First-principles data

orthorhombic WMo2Si6 (010) (Fmmm, No. 69), 7.8 Å thick layer
functional: PET-MAD-S 1.6 (machine-learned potential)
surface energy: 2.10 J m⁻²

tetragonal ZrTi3Mn2 (P4/mmm, No. 123), Fe substituting for Mn, 1 out of 8
functional: MS-PBEl
DOS within ~0.4 eV of EF: 0.926 states/eV per atom